Within HSE06 hybrid DFT, gallium-site silicon in Sn<sub>4</sub>GaMg<sub>3</sub> (Pmmm, #47) (on 1 of 4 sublattice sites) is found to have an electronic density of states near the Fermi level (within about 0.4 eV) of 0.384 states/eV per atom.

A thin film exposing the (100) face of Sr<sub>4</sub>Sb<sub>2</sub>N (slab thickness of about 10 Å, indexed in the ordered cell, Sb atoms nearest the surface replaced with P) was studied in HSEsol+SOC, where its work function equals 3.34 eV.

Within HSE06 hybrid DFT, NiHf<sub>4</sub>Ge<sub>4</sub>(110) (C2/m, #12) (t<sub>film</sub> = 10.4 Å) is found to have an electronic density of states near the Fermi level (within about 0.2 eV) of 0.431 states/eV per atom.

SrCaIrAuIn4 (P1) was studied in r2SCAN+SOC (remark: doubtful: it includes the strain energy of another functional's geometry), where its alloy formation enthalpy from the Amm2 parent compounds Sr<sub>2</sub>IrAuIn<sub>4</sub> and Ca<sub>2</sub>IrAuIn<sub>4</sub> equals 5.037 meV atom⁻¹.

Within SCAN, V<sub>2</sub>Cd<sub>2</sub>O<sub>7</sub> (C2/m, #12) (remark: doubtful: it includes the strain energy of another functional's geometry) is found to have a formation enthalpy of -2.18 eV/atom.

CuZrGeAs(100) (P4/nmm, #129) (t<sub>film</sub> = 5.5 Å) was studied in HSE06 hybrid DFT (remark: doubtful: it includes the strain energy of another functional's geometry), where its E<sub>surf</sub> equals 1.78 J/m^2.

Indium-site gallium in InPd<sub>6</sub>Sb (P-6m2, #187) (on 1 of 6 sublattice sites) was studied in HSE06 hybrid DFT, where its substitution energy E<sub>sub</sub> equals 0.12 eV.

Nitrogen-site oxygen (next to 3 Ga and 3 In) in GaIn<sub>2</sub>Sc<sub>3</sub>N<sub>6</sub> (P-3m1, #164) (on 1 of 18 sublattice sites) was studied in r2SCAN+D3(BJ), where its substitution energy E<sub>sub</sub> equals -2.64 eV.

Within PBE0, K<sub>4</sub>HClBr<sub>2</sub> (P2/m, #10) is found to have a theoretical largest spacing between adjacent energy levels near the Fermi level of 5.577 eV and a theoretical energy of the lowest unoccupied state relative to the highest occupied state of 5.577 eV.

Within DFT (PBEsol), chromium-site platinum in Ir<sub>3</sub>Cr (Pm-3m, #221) (11.1% Pt-doped) is found to have an electronic density of states near the Fermi level (within about 0.4 eV) of 0.819 states/eV per atom, a spin polarization near the Fermi level of 22.75 %, a total spin magnetic moment of the cell of 7.571 μ_B and a highest spin moment of any atom of 1.425 μ_B.

Within r2SCAN+D3(BJ), titanium-site niobium in TiSrBaSe<sub>4</sub> (P2<sub>1</sub>/m, #11) (on 1 of 4 sublattice sites) is found to have a total spin magnetic moment of the cell of 1 μ_B and a highest spin moment of any atom of 0.589 μ_B.

Copper-site mercury (site 2 of 3) in ordered CuGa<sub>0.5</sub>Al<sub>0.5</sub>O<sub>2</sub> (Imm2, #44) (on 1 of 8 sublattice sites) was studied in r2SCAN meta-GGA, where its a-axis lattice constant equals 2.910 Å, its unit cell dimension b equals 23.22 Å, its lattice constant c equals 5.053 Å, its ⟨d<sub>NN</sub>⟩ (dopant site, 2-fold coordination) equals 2.166 Å and its ΔV<sub>atom</sub>/V<sub>atom</sub> equals 2.611 %.

Within HSE06 hybrid DFT, Al<sub>3</sub>Cu<sub>7</sub>Ag<sub>2</sub>(010) (Imm2, #44) (t<sub>film</sub> = 16.6 Å) (remark: doubtful: it includes the strain energy of another functional's geometry) is found to have an E<sub>surf</sub> of 1.58 J/m^2.

Nitrogen-site phosphorus in Co<sub>4</sub>N (Pm-3m, #221) (on 1 of 8 sublattice sites) was studied in r2SCAN meta-GGA, where its electronic density of states near the Fermi level (within about 0.4 eV) equals 0.852 states/eV per atom, its spin polarization near the Fermi level equals -69.10 %, its total spin magnetic moment of the cell equals 50.26 μ_B and its highest spin moment of any atom equals 2.151 μ_B.

BiAgMg(110) (F-43m, #216) (t<sub>film</sub> = 11.7 Å) was studied in MVS, where its electronic density of states near the Fermi level (within about 0.2 eV) equals 0.098 states/eV per atom.

S substituting for Se in AgCu2MnSe4 (I-42m) (6.25% S) was studied in HSE06 hybrid DFT, where its total spin magnetic moment of the cell equals 8.008 μ_B and its highest spin moment of any atom equals 3.727 μ_B.

Within r2SCAN meta-GGA, a neutral zirconium-site vacancy (site 2 of 2) in AlZr<sub>4</sub>C<sub>2</sub>Sb (P-6m2, #187) (calculated in a cell of 32 atoms) is found to have an avg. 1NN radial relaxation around the defect (+ outward, − inward) of 0.122 Å and a max. displacement of host atoms of 0.244 Å.

A neutral V vacancy (site 2 of 2) in Cs2NaVF6 (R-3m) (40-atom cell, from the pure elements) was studied in DFT (PBEsol), where its E<sub>f</sub> equals 8.28 eV.

Within DFT (PBEsol), Ag<sub>3</sub>Ca<sub>3</sub>As<sub>2</sub>Sb (P-62m, #189) is found to have a theoretical band gap E<sub>g</sub> of 0.00 eV.

InPS<sub>3</sub> (Immm, #71) was studied in HSE06 hybrid DFT, where its formation enthalpy equals -0.29 eV/atom.

A neutral Sc vacancy in ScZnVO4 (Imma) (28-atom cell, from the pure elements) was studied in BEEF-vdW (remark: doubtful: it includes the strain energy of another functional's geometry), where its E<sub>f</sub> equals 5.36 eV.

Within HSE06 hybrid DFT, Sn<sub>6</sub>Fe<sub>4</sub>Mg(100) (I-42m, #121) (t<sub>film</sub> = 9.8 Å) is found to have a theoretical band gap E<sub>g</sub> of 0.00 eV.

Within N12, Cu<sub>4</sub>Au<sub>3</sub>Rh(100) (C2/m, #12) (t<sub>film</sub> = 4.0 Å) is found to have an electronic density of states near the Fermi level (within about 0.2 eV) of 0.546 states/eV per atom.

Within DFT (PBEsol), ordered BeHg<sub>0.5</sub>Zn<sub>0.5</sub>TeSe (Cm, #8) is found to have a formation enthalpy of -0.36 eV/atom.

Within DFT (PBEsol), Al2Te5 (I4/m) is found to have an incompressibility of 22 GPa.

Within DFT (PBEsol), CaNd2Ni4Ga2 (C2/m) is found to have an electronic density of states near the Fermi level (within about 0.4 eV) of 1.797 states/eV per atom, a spin polarization near the Fermi level of 66.40 % and a highest spin moment of any atom of 3.027 μ_B.

In<sub>2</sub>Nb<sub>5</sub>(001) (C2/m, #12) (t<sub>film</sub> = 14.7 Å) was studied in DFT (PBEsol), where its E<sub>surf</sub> equals 2.22 J/m^2.

Within DFT (PBEsol), AgLaMgSi<sub>2</sub>(100) (I-4m2, #119) (t<sub>film</sub> = 8.5 Å) is found to have a work function of 3.77 eV.

Within vdW-DF-C09, NbTi<sub>4</sub>Zr<sub>2</sub>N<sub>7</sub> (Immm, #71) (remark: doubtful: it includes the strain energy of another functional's geometry) is found to have a formation enthalpy of -2.15 eV/atom.

CuNi<sub>2</sub>PdSc<sub>4</sub> (R-3m, #166) was studied in vdW-DF3-opt1, where its electronic density of states near the Fermi level (within about 0.4 eV) equals 0.732 states/eV per atom.

ordered Hf<sub>0.75</sub>Zr<sub>0.25</sub>Se<sub>1.25</sub>Te<sub>0.75</sub> (Cm, #8) was studied in rev-vdW-DF2, where its G<sub>H</sub> equals 20.42 GPa, its Hill-averaged Young's modulus equals 49.80 GPa and its polycrystalline Poisson's ratio ν (Hill average) equals 0.220.

A neutral P-on-N antisite in Ga4NP2As (Pmm2) (32-atom cell, from the pure elements) was studied in PET-MAD-S 1.6 (machine-learned potential), where its E<sub>f</sub> equals -0.97 eV.